{"formula": "MgAs4", "sg": "P41212", "xc": "r2SCAN+rVV10", "E_form [eV atom⁻¹]": -0.3, "observed": "formation enthalpy -126 kJ/mol (298 K)"}
{"formula": "Ir6Ba4O19", "sg": "I23, #197", "xc": "r2SCAN+rVV10", "modulus of elasticity in shear [GPa]": 50, "elastic modulus [GPa]": 132}
{"formula": "TcNiZnO4", "sg": "C222_1, #20", "xc": "r2SCAN+U", "calculated density [g cm⁻³]": 6.30, "energy above the lowest-energy combination of other phases [meV/atom]": -14}
{"formula": "Ba2B2O5", "sg": "P-1, #2", "xc": "r2SCAN", "Wulff area fraction of the main facet family [%]": 33, "ECS flatness": 1.46}
{"formula": "Pb3Zr2TiO12", "sg": "P2/c", "xc": "a fit to the RPA's screening (on r2SCAN's bands)", "range-separation parameter [Å⁻¹]": 1.38}
{"formula": "CuGa35N36", "sg": "P3m1", "xc": "r2SCAN", "maximum on-site magnetic moment [Bohr magnetons]": 0.73, "magnetization [T]": 0.00}
{"formula": "AuWTa2", "sg": "P4/nmm, #129", "case": "(110) facet", "xc": "r2SCAN", "r²SCAN adsorption energy E_ads of molecularly adsorbed H2O [eV]": -1.04}
{"formula": "HfSrO3", "sg": "Pnma, #62", "case": "(101) facet", "xc": "r2SCAN", "surface energy per unit area [J/m^2]": 1.3}
{"formula": "Mg4Ti3N6", "sg": "R3", "xc": "r2SCAN", "V/N [Å3/atom]": 11}
{"formula": "Al2Ni3Si2", "sg": "R-3m, #166", "case": "(0001) facet, no spin", "xc": "r2SCAN", "work function Φ [eV]": 5.2}
{"formula": "AgGeTeO6", "sg": "C2, #5", "xc": "r2SCAN", "incompressibility [GPa]": 122}
{"formula": "Co5Zr3Si", "sg": "P-3m1, #164", "xc": "PBEsol", "E_form [eV atom⁻¹]": -0.6}
{"formula": "W3Sn2K2O12", "sg": "I2_13, #199", "xc": "HSE06", "computed Eg^dir [eV]": 4.52, "computed Eg^SOC [eV]": 4.35}
{"formula": "ilmenite-type BiNaO3", "xc": "the study of doping limits (r2SCAN, against HSE06's band edges)", "Fermi-level limit for hole doping, measured upward from the top of the valence band [eV]": 2.01, "n-type doping limit below the conduction band minimum [eV]": -1.50}
{"formula": "Ti3CsO5", "sg": "Cmcm, #63", "xc": "r2SCAN", "calculated density [g cm⁻³]": 4.79, "energy above the lowest-energy combination of other phases [meV/atom]": 89, "cohesive energy Ec [eV atom⁻¹]": 6.08, "density of states at the Fermi energy [per eV per atom]": 0.30}
{"formula": "LaBO3", "sg": "P2_1/m, #11", "xc": "HSE06", "computed bandgap energy [eV]": 5.3}
{"formula": "W3HfN6", "sg": "P6_3/mcm, #193", "case": "rich: N", "xc": "r2SCAN", "surface energy of the most stable facet and termination in the N-rich limit [J/m^2]": 1.64, "work function of the most stable termination of the lowest-energy surface in the N-rich limit [eV]": 4.40}
{"formula": "Lu4Na2Si8PN17", "sg": "P1, #1", "xc": "r2SCAN", "modulus of elasticity in shear [GPa]": 102, "elastic modulus [GPa]": 257}
{"formula": "AlFe3ZrSc", "sg": "P6_3mc, #186", "xc": "r2SCAN", "mean E_vac for a set of vacancies [eV]": 2.74}
{"formula": "ordered Ga0.25Al0.75As", "sg": "P6_3mc, #186", "xc": "HSE06", "computed bandgap energy [eV]": 1.8, "observed": "Ga0.25Al0.75As (alloy, F-43m): band gap 2.0 eV (300 K, indirect, Schottky barrier photoresponse)"}
{"formula": "V3NbO10", "sg": "P2_1, #4", "xc": "HSE06", "computed Eg^dir [eV]": 3.16}
{"formula": "ordered MgSn0.25Ge2.75Se6", "sg": "P312, #149", "xc": "r2SCAN", "V/N [Å3/atom]": 25}
{"formula": "Ti4KSiO2Te2", "sg": "P4/mmm, #123", "xc": "r2SCAN", "E_form [eV atom⁻¹]": -1.7}
{"formula": "Re3TaSc2", "sg": "R-3m, #166", "xc": "r2SCAN", "E_form [eV atom⁻¹]": -0.3}